DFT results

Compound & Symmetry & System & Method & Electron effective mass [m₀] \\
\hline
Li$_2$BiNbO$_6$ & R$\bar{3}$ & under 2 GPa & GGA-PBE & 0.72 \\